We ran band alignment (HSE06, as a correction to r2SCAN+rVV10) on a (11-1)-oriented surface of monoclinic Sr2GaSbO6 (C2/m) (remark: from the mean of two faces 2.1 eV apart; about 2.1 eV more on a face of like energy) and found that its HSE06 hole injection barrier from InP at the lowest-energy surface is 0.40 eV.